First-principles data

rev-vdW-DF2 predicts that an ordered monolayer of the carboxylic acid C13H26O2 (R-COOH → RCOO* + ½ H2, R = dodecyl) on bare CoSi2(111), ending in a Si-Co-Si trilayer (5.47 molecules per nm², 2 per cell) (remark: not checked against measurements) has a work function of the uncoated surface of 5.31 eV.
rev-vdW-DF2 predicts that an ordered monolayer of the thiol C6H6S (R-SH → RS* + ½ H2, R = phenyl) on clean Nb(110) single-crystal surface (grafting density 3.72 molecules/nm², 2 per simulation cell) (remark: not checked against measurements) has a work function of the uncoated surface of 4.69 eV.
optB88-vdW on rev-vdW-DF2 geometries predicts that an ordered monolayer of the phosphonic acid C12H27O3P (R-PO(OH)2 → RPO3H* + ½ H2, R = dodecyl) on unmodified RuAl (110) surface (grafting density 3.99 molecules/nm², 1 per simulation cell) (remark: not checked against measurements; r2SCAN+rVV10's magnetism here may be an artefact; noisy by about 0.05 eV) has a work function of the uncoated surface of 4.92 eV.
rev-vdW-DF2 predicts that an ordered monolayer of the phosphonic acid C11H25O3P (R-PO(OH)2 → RPO3H* + ½ H2, R = undecyl) on clean Ir(111) single-crystal surface (grafting density 5.24 molecules/nm², 1 per simulation cell) (remark: not checked against measurements) has a work function of the uncoated surface of 5.79 eV.
rev-vdW-DF2 gives an ordered monolayer of the thiol C6H6S (R-SH → RS* + ½ H2, R = phenyl) on clean Cu(110) single-crystal surface (grafting density 3.19 molecules/nm², 2 per simulation cell) (remark: not checked against measurements) a work function of the uncoated surface of 4.72 eV.
BEEF-vdW on rev-vdW-DF2 geometries predicts that an ordered monolayer of the phosphonic acid C4H11O3P (R-PO(OH)2 → RPO3H* + ½ H2, R = butyl) on clean Al(111) single-crystal surface (grafting density 3.63 molecules/nm², 1 per simulation cell) (remark: not checked against measurements) has a work function of the uncoated surface of 4.29 eV.
optB88-vdW on rev-vdW-DF2 geometries predicts that an ordered monolayer of the alcohol C12H26O (R-OH → RO* + ½ H2, R = dodecyl) on clean Co(0001) single-crystal surface (grafting density 3.81 molecules/nm², 1 per simulation cell) (remark: not checked against measurements; noisy by about 0.05 eV) has a work function of the uncoated surface of 5.23 eV.
optB88-vdW on rev-vdW-DF2 geometries predicts that an ordered monolayer of the carboxylic acid C8H8O2 (R-COOH → RCOO* + ½ H2, R = benzyl) on clean W(110) single-crystal surface (grafting density 4.04 molecules/nm², 2 per simulation cell) (remark: not checked against measurements; noisy by about 0.05 eV) has a work function of the uncoated surface of 5.06 eV.
optB88-vdW on rev-vdW-DF2 geometries predicts that an ordered monolayer of the carboxylic acid C7H5F9O2 (R-COOH → RCOO* + ½ H2, R = 1H,1H,2H,2H-perfluorohexyl) on clean Ag(111) single-crystal surface (grafting density 2.32 molecules/nm², 1 per simulation cell) (remark: not checked against measurements; noisy by about 0.05 eV) has a work function of the uncoated surface of 4.79 eV.
optB88-vdW on rev-vdW-DF2 geometries predicts that an ordered monolayer of the sulfonic acid C18H38O3S (R-SO3H → RSO3* + ½ H2, R = octadecyl) on unmodified TiN (100) surface (grafting density 3.2 molecules/nm², 2 per simulation cell) (remark: not checked against measurements; noisy by about 0.05 eV) has a work function of the uncoated surface of 3.19 eV.
optB88-vdW on rev-vdW-DF2 geometries gives an ordered monolayer of the carboxylic acid C13H26O2 (R-COOH → RCOO* + ½ H2, R = dodecyl) on bare ZrN(100) (3.82 molecules per nm², 2 per cell) (remark: not checked against measurements; noisy by about 0.05 eV) a work function of the uncoated surface of 2.70 eV.